Simulation summary

We ran optB88-vdW//rev-vdW-DF2 on Cl loss from SiCl₄* to give SiCl₃* and Cl* on the Si-terminated (112) facet of tetragonal-phase MoSi₂ already carrying 6.5 Br adatoms per nm² (periodic surface cell of 1.24 square nanometres) (remark: the same calculation in rev-vdW-DF2 missed its lab check on clean surfaces' barriers; the surface itself rearranges; the layer has a lower arrangement that the search missed; the layer rearranges into a higher form than its reference, and a lower one may exist) and found that its activation barrier relative to the adsorbed reactant is 1.79 eV.